Simulation summary

Ag1 Cu1 F6 in R3̄, No. 148, -1.2% biaxial strain in the (11-20) plane / r2SCAN+SOC / largest atomic spin magnetic moment: 0.979 Bohr magnetons / largest orbital moment magnitude on any atom: 0.112 Bohr magnetons
AgCuPbSiTe4 in I-4 / OFR2 / mean atomic volume: 31 Å^3/atom
Ga1 In1 Te3 in Cmc2₁, No. 36 / rVV10 / formation energy from the elements: -0.2 eV/atom
Nb1 Ni2 Ta3 W6 in Immm, No. 71 / PET-OMat-S (machine-learned potential) / bulk modulus B0: 233 GPa
Nb3 Si8 Ti1 in Cm, No. 8 / r²SCAN / electronic density of states near the Fermi level (within about 0.4 eV): 0.399 states/eV per atom / maximum phonon frequency at Γ (simulation cell): 449.8 cm-1 / energy of mixing ΔE_mix (reference states: NbSi₂ and TiSi₂, both in space group Cmcm): 4.228 meV/atom
Al3 As3 Ga2 Sb2 in Imm2, No. 44 / r2SCAN+D4 / mean atomic volume: 25 Å^3/atom
Ag1 In3 La2 in Cm, No. 8 / SevenNet-l3i5 (machine-learned potential) / Hill-averaged shear modulus GH: 13.17 GPa / Young's modulus (Voigt–Reuss–Hill average): 36.10 GPa / isotropic Poisson ratio (VRH): 0.371 / aggregate compressional wave velocity VP: 2.979 km/s / shear sound speed (polycrystalline): 1.350 km/s / Debye temperature derived from elastic moduli: 149.3 K
Cd4 Ga1 La2 Sn1 Zn2 in C222, No. 21 / HSE06 / formation energy from the elements: -0.4 eV/atom
Al3 As1 Ga1 Sb3 in R3m, No. 160, -3% uniaxial strain along [1-100] / PBEsol / mean atomic volume: 27 Å^3/atom
scheelite-type YVO₄ / r²SCAN / formation energy from the elements: -3.3 eV/atom
Cd1 Hg4 Te8 Zn3 in P3m1, No. 156 / PBEsol / Hill-averaged shear modulus GH: 15.87 GPa / Young's modulus (Voigt–Reuss–Hill average): 42.47 GPa / elastic constant C11: 63.87 GPa / elastic constant C12: 34.46 GPa / elastic constant C13: 28.57 GPa / elastic constant C33: 83.14 GPa
Mg1 Nb1 Zn2 in Fm3̄m, No. 225 / HSE12 (remark: without LO-TO splitting) / highest-frequency Γ mode without LO–TO splitting: 267 cm-1